Simulation summary

* MgCr₂Te₄ in Fd3̄m, No. 227, neutral Mg-on-Cr antisite defect (Mg(Cr)), calculated in a cell of 28 atoms: DFT (PBEsol) (remark: doubtful: the moment doesn't fit the electron count, so bands are partly filled on this k-mesh) total spin magnetic moment of the cell 20.34 μB, largest atomic spin magnetic moment 3.079 μB
* ilmenite NiTiO3 in R-3, Si substituting for Ni, 1 in 8: DFT (r2SCAN) (remark: not the ground state) total spin magnetic moment of the cell 12 μB, largest atomic spin magnetic moment 1.589 μB
* FrNiBr3 in P63/mmc, neutral Br vacancy, 30-atom cell: DFT (PBEsol) total spin magnetic moment of the cell 11 μB, largest atomic spin magnetic moment 1.369 μB
* Li₂MnF₅ in C2/c, No. 15, neutral F vacancy (V(F)) (next to 3 Li and 1 Mn), calculated in a cell of 32 atoms: DFT (r2SCAN) total spin magnetic moment of the cell 1 μB, largest atomic spin magnetic moment 4.219 μB
* Ga₅AlN₄P₂ in P3, No. 143, neutral N vacancy (V(N)) (next to 1 Al and 3 Ga), calculated in a cell of 36 atoms: DSH (remark: doubtful: the k-mesh, or the interpolation on it, may be too coarse) total spin magnetic moment of the cell 0.250 μB, largest atomic spin magnetic moment 0.026 μB
* AgZnPO₄ in I4̄, No. 82, Si on the P site (Si(P)), sublattice concentration 1/5: DFT (r2SCAN) total spin magnetic moment of the cell 1 μB, largest atomic spin magnetic moment 0.129 μB
* monoclinic MgWO₄, Rh on the Mg site (Rh(Mg)), sublattice concentration 1/4: vdW-DF-cx (remark: doubtful: the moment doesn't fit the electron count, so bands are partly filled on this k-mesh) total spin magnetic moment of the cell 0.863 μB, largest atomic spin magnetic moment 0.465 μB
* ScAl₅N₆ in P3m1, No. 156, neutral N vacancy (V(N)) (site 2 of 6), calculated in a cell of 48 atoms: r2SCAN+rVV10 total spin magnetic moment of the cell 1 μB, largest atomic spin magnetic moment 0.095 μB
* Ti₂VO₆ in P4₂/mnm, No. 136, neutral Ti-on-vanadium antisite defect (Ti(V)), calculated in a cell of 36 atoms: DFT (PBEsol) total spin magnetic moment of the cell 3 μB, largest atomic spin magnetic moment 0.732 μB
* hexagonal LiO in P6₃/mmc, No. 194, Sc on the Li site (Sc(Li)) (site 1 of 2), sublattice concentration 1/16: PBEsol+SOC total spin magnetic moment of the cell 1.999 μB, largest atomic spin magnetic moment 0.527 μB, largest magnitude of the atomic orbital moment μL 0.004 μB
* MgCoCrS₄ in Imma, No. 74, neutral Co vacancy (V(Co)), calculated in a cell of 28 atoms: DFT (r2SCAN) total spin magnetic moment of the cell 9 μB, largest atomic spin magnetic moment 2.509 μB
* InAl2BN4 in P-42m, neutral Al vacancy, 64-atom cell: DFT (LDA) total spin magnetic moment of the cell 2.991 μB, largest atomic spin magnetic moment 0.360 μB
* MgTl₂MnF₆ in Fm3̄m, No. 225, S on the F site (S(F)), sublattice concentration 1/18: SOGGA (remark: doubtful: the moment doesn't fit the electron count, so bands are partly filled on this k-mesh) total spin magnetic moment of the cell 14.81 μB, largest atomic spin magnetic moment 4.546 μB
* CrNbCN in R3m, No. 160, Mo on the Nb site (Mo(Nb)), sublattice concentration 1/7: hybrid DFT (HSE06) (remark: doubtful) total spin magnetic moment of the cell 13.14 μB, largest atomic spin magnetic moment 2.674 μB
* In2Ga2S3Te in Pm, Pb substituting for In (6-fold site), 1 in 8: DFT (r2SCAN) total spin magnetic moment of the cell 1 μB, largest atomic spin magnetic moment 0.156 μB
* GaAl₄As₂Sb₃ in P1, No. 1, neutral Sb vacancy (V(Sb)) (next to 4 Al), calculated in a cell of 40 atoms: AM05 (remark: doubtful: the moment doesn't fit the electron count, so bands are partly filled on this k-mesh) total spin magnetic moment of the cell 0.893 μB, largest atomic spin magnetic moment 0.083 μB
* Ga₂AlP₃ in Pm, No. 6, neutral Ga vacancy (V(Ga)) (site 4 of 4), calculated in a cell of 24 atoms: DFT (r2SCAN) (remark: doubtful: the moment doesn't fit the electron count, so bands are partly filled on this k-mesh) total spin magnetic moment of the cell 1.406 μB, largest atomic spin magnetic moment 0.228 μB
* Na₂SnF₆ in P3̄1m, No. 162, Hg on the Na site (Hg(Na)), sublattice concentration 1/6: DFT (LDA) (remark: doubtful) total spin magnetic moment of the cell 0.409 μB, largest atomic spin magnetic moment 0.176 μB
* ilmenite-type CaSnO₃, Ga on the Sn site (Ga(Sn)), sublattice concentration 1/8: LC-ωPBE total spin magnetic moment of the cell 1 μB
* Cs₃PtH₅ in P4/mbm, No. 127, Li on the Pt site (Li(Pt)), sublattice concentration 1/4: DFT (PBEsol) total spin magnetic moment of the cell 0.999 μB, largest atomic spin magnetic moment 0.092 μB
* GaAl2B2N5 in Imm2, Zn substituting for Ga, 1 in 5: AM05 (remark: doubtful: the moment doesn't fit the electron count, so bands are partly filled on this k-mesh) total spin magnetic moment of the cell 0.776 μB, largest atomic spin magnetic moment 0.230 μB
* Al3B5N5P3 in Cm, neutral B vacancy (site 1 of 5), 32-atom cell: rVV10 (remark: doubtful: the cell, or its vacuum, may be too small for this result) total spin magnetic moment of the cell 0.500 μB, largest atomic spin magnetic moment 0.102 μB
* V₅O₁₂ in P1, No. 1, Ti on the vanadium site (Ti(V)) (site 5 of 5), dopant: Ti, 20%: DFT (LDA) total spin magnetic moment of the cell 0.000 μB, largest atomic spin magnetic moment 0.000 μB
* Na2Li2RuO4 in C2/m, Mg substituting for Li, 1 in 6: r2SCAN+rVV10 (remark: not the ground state) total spin magnetic moment of the cell 5 μB, largest atomic spin magnetic moment 1.083 μB